H in an interstitial position (H_i) in c-BN (charge +1) was studied in HSE06 (remark: from a small supercell, whose images affect the defect strongly; rough, as an atom is too loosely held to be harmonic), where its stretching force constant between H and N (the nearest N) equals 37.3 eV/Å², its stretching force constant between H and B (the nearest B) equals 6.6 eV/Å², its stretching force constant between H and N (the 2nd nearest N) equals 2.2 eV/Å² and its stretching force constant between H and B (the 2nd to 3rd nearest B) equals 4.0 eV/Å².
aqueous [Ca(C2H4O7P2)(H2O)4]²⁻ (distorted pentagonal bipyramidal, singlet, ligand bound by 3 phosphoryl O, protonated at alcohol O; ligand, in any protonation state: 1-hydroxyethane-1,1-diphosphonate) was studied in B3LYP-D4/C-PCM with no outer waters, where its shortest bond length from Ca to the ligand's phosphoryl O equals 2.291 Å, its longest bond length from Ca to the ligand's phosphoryl O equals 2.595 Å, its shortest bond length from Ca to water equals 2.402 Å and its longest bond length from Ca to water equals 2.473 Å.
Within RPBE on r²SCAN geometries, Au diffusing by the vacancy mechanism in cubic NiAl [Pm-3m] (on Ni's site, paired with a vacancy of Ni) (remark: the same calculation in r2SCAN missed its lab check; an upper bound) is found to have an activation energy of diffusion at a fixed vacancy concentration of 2.31 eV.
Within r²SCAN+rVV10//rev-vdW-DF2, the dissociation of adsorbed COOH to adsorbed CO and OH on N-terminated ε-TaN(10-11) (remark: the same calculation in rev-vdW-DF2 missed its lab check) is found to have an activation barrier from the adsorbed reactant of 0.67 eV.
the intermediate in the aqueous cleavage of the Si-Cl bond of SiCl2(OH)-Cl by HF (3 further explicit waters, etchant at 1 mol/L, associative path; at this point: adduct) was studied in ωB97M-V/SMD//B3LYP-D4, where its Si-Cl Wiberg bond order (bond to the leaving group) equals 0.59, its intrinsic atomic orbital charge on the central Si equals 1.48 e, its intrinsic atomic orbital charge on the leaving Cl equals -0.53 e and its Si-F Wiberg bond order (new bond) equals 0.49.
Within ωB97M-V//ωB97X-D3(BJ), gaseous NbCl4(SMe) (name: tetrachloro(methanethiolato)niobium) is found to have a change in the cation's energy on relaxing from the neutral's geometry of -0.89 eV and a change in the anion's energy on relaxing from the neutral's geometry of -0.38 eV.
Substitutional Al paired with substitutional In (Al_Si–In_Si) in Si (in its lowest form at each charge) was studied in DD-r²SCAN, where its lowest principal value of the elastic dipole (positive if it expands the crystal) (charge -1, Fermi level at the valence band top) equals 4.8 eV, its middle principal value of the elastic dipole (positive if it expands the crystal) (charge -1, Fermi level at the valence band top) equals 12.9 eV and its highest principal value of the elastic dipole (positive if it expands the crystal) (charge -1, Fermi level at the valence band top) equals 12.9 eV.
Within ωB97M-V/SMD//B3LYP-D4 with 12 explicit outer waters and a learned potential's vibrations, the aqueous conversion of [Ce(SO4)2(OH)(H2O)3]⁻ (dodecahedral, singlet, ligand bound by 4 sulfuryl O) to [Ce(SO4)2(OH)(H2O)4]⁻ (capped square antiprismatic, singlet, ligand bound by 4 sulfuryl O) (balanced by liquid water; ligand, in any protonation state: sulfate) (remark: not checked against measurements; unsure by about 10 kJ/mol) is found to have a standard Gibbs energy change at 25 °C of 22.0 kJ/mol.
Within PBEsol ΔSCF on r²SCAN+rVV10 geometries, a C atom (bonded to H and 2 C) of intact adsorbed hexafluoroacetylacetone (enol) on non-crystalline Al2O3 carrying 7.2 OH per nm² of surface (coverage 0.90 per nm²) (remark: not checked against measurements; one small patch, and a learned potential made the glass; the surface is metastable, as it has a lower form; less sure, as electrons probably drifted into a level that the hole pulls down) is found to have a core-level C 1s binding-energy shift (relative to C bonded to H and 2 C in gaseous Hhfac) of -1.34 eV.
the gas-phase reaction CH3CHCH2 → CH2CH + CH3 was studied in RPBE//PBE0-D3(BJ) (remark: not checked against measurements), where its reaction enthalpy at 298 K equals 387.6 kJ/mol.
Mo(PhMe)2 adsorbed on Mo(110) was studied in r²SCAN+rVV10//rev-vdW-DF2 (remark: the same calculation in rev-vdW-DF2 missed its lab check on binding energies), where its harmonic free energy of adsorption at 10 Pa (200 °C) equals -1.10 eV, its harmonic free energy of adsorption at 10 Pa (300 °C) equals -0.83 eV and its harmonic free energy of adsorption at 10 Pa (400 °C) equals -0.56 eV.
Within PBE0-D3(BJ)//ωB97X-D3(BJ), gaseous CHFI (name: fluoroiodomethyl radical) (remark: not checked against measurements) is found to have a vertical ionization energy of 8.73 eV, a vertical electron affinity of 0.31 eV, an adiabatic electron affinity of 1.39 eV and an anion vertical detachment energy of 2.51 eV.